According to PBEsol, NaCl-type Al₀.₇₅Sc₀.₂₅N with 8.33% Zn and 8.33% Si substitution on the cation sublattice (stress-free, one quasi-random Al28Sc12Si4Zn4N48 cell) (remark: the same calculation in r2SCAN+rVV10 missed its lab check) has an energy relative to the wurtzite phase of 166.6 meV per formula unit.

According to optB88-vdW//rev-vdW-DF2, cyclo[C(CHCH₃)CHCHCHCHCH]_ads → cyclo[C(CHCH₂)CHCHCHCHCH]_ads + H_ads at the molybdenum (111) surface (remark: the same calculation in rev-vdW-DF2 missed its lab check) has an activation barrier from the adsorbed reactant of 0.47 eV.

According to r2SCAN on r2SCAN+rVV10 geometries, one Xe atom in organosilicate glass (SiCOH) with two methyl groups to three Si (modelled as Si27C18O45H54) (at one cell's bottleneck, centred 1.54 Å from the nearest atom of the undisturbed glass, closest contact Xe to H 2.90 Å) (remark: not checked against measurements; the glass is a bond-switching model) has a barrier to permeation (highest point of the easiest path through the glass, relative to the free gas) of 1.26 eV and a barrier to diffusion (highest point of the easiest path through the glass, relative to the lowest site) of 1.00 eV.

At the r2SCAN+rVV10 level, the reaction O-H* + SiMe3(OMe) → O-SiMe2(OMe)* + CH4 (first ligand exchange) on OH-terminated amorphous SiO₂ (4.1 OH/nm²) (1.45 nm² cell) (remark: one patch of a glass that a learned potential made; the reference surface relaxed to a lower form) shows a length of the new Si-O bond in the product of 1.68 Å.

According to HSE06, the N-for-O substitution in amorphous In-Zn oxide with 2 In to every 1 Zn (at an O site originally bonded to In at 2.11 Å, In at 2.14 Å, In at 2.16 Å, Zn at 2.39 Å, Fermi level at the conduction band minimum, against ½N2 and ½O2) (remark: a learned potential made the glass; not checked against measurements, and a related check on crystals missed; a single hole may be bound too weakly; one site in one model) has a formation energy (charge 0) of 4.85 eV.

At the HSE06 on r2SCAN geometries level, an O atom (of a hydroxyl; neighbours Ga at 1.84 Å (which has 4 O), Zn at 2.15 Å (4 O), In at 2.64 Å (5 O); H at 0.994 Å; 0.99 Å from the defect) at interstitial H (charge -1; as a hydroxyl; nearest metals Ga at 2.3 Å, Zn at 2.6 Å, Ga at 2.7 Å, Zn at 2.9 Å and Zn at 3.3 Å) in amorphous In-Ga-Zn oxide (In:Ga:Zn = 1:3:2) (remark: such values missed their lab check; a learned potential made the glass; metals trap two of the electrons, and in HSE06 such forms are almost never as stable as charge +1) shows a quadrupole coupling C_Q of ¹⁷O of 6.87 MHz and a field-gradient asymmetry η of 0.62.

At the r2SCAN-D4/SMD//B3LYP-D4 with no outer waters level, the aqueous half-reaction [VO(OH)3] + H2O + H⁺ + e⁻ ⇌ [VO(OH)2(H2O)2] (remark: the same calculation in ωB97M-V/SMD missed its lab check; the method's mean absolute error on like measurements is 0.26 V) shows a standard reduction potential vs SHE of -0.16 V.

According to r2SCAN+rVV10//rev-vdW-DF2, the reaction NH* + O* → OH* + N* on Si-terminated hexagonal MoSi2(10-11) (remark: the same calculation in rev-vdW-DF2 missed its lab check) has an activation barrier from the separately adsorbed reactants of 1.01 eV.

According to optB88-vdW//rev-vdW-DF2, the reaction WOF4(g) + 5 SiH4(g) → WSi2(s) + 2 SiF2(g) + SiO(g) + 10 H2(g) (remark: this method missed its lab check, putting depositions too far uphill) has an electronic reaction energy of 0.42 eV, a reaction free energy with each gas at 1 bar (200 °C) of -3.96 eV, a reaction free energy with each gas at 1 bar (300 °C) of -4.78 eV and a reaction free energy with each gas at 1 bar (400 °C) of -5.62 eV.

According to DD-PBE0, amorphous InGaZnO₄ with one O atom replaced by F (at an O site originally bonded to Zn at 1.97 Å, In at 2.06 Å, In at 2.20 Å, In at 2.21 Å, Fermi level at the conduction band minimum, against ½F2 and ½O2) (remark: a learned potential made the glass; not checked against measurements; one site in one model; the ion has left its site, so it's more like an interstitial near a neutral vacancy) has a formation energy (charge -1) of -0.80 eV.

According to r2SCAN+rVV10, polar orthorhombic (Pca21) ZrO2 with Al on 6.25% of the cation sites, compensating vacancies on 1.56% of the O sites and uncompensated vacancies on 3.12% of the O sites (stress-free, one quasi-random Zr30Al2O61 cell) has a volume per cation site of 33.30 Å³ and a mean polar displacement of the anions from their fluorite sites of 0.254 Å.

According to HISS, a substitutional fluorine impurity (F_O) in amorphous In-Ga-Zn-O of composition In:Ga:Zn = 1:3:6 (at an O site originally bonded to Ga at 1.83 Å, Zn at 2.04 Å, In at 2.13 Å) (remark: a learned potential made the glass; not checked against measurements; one site in one model) has a transition level below conduction band (+1/-1) of -0.23 eV.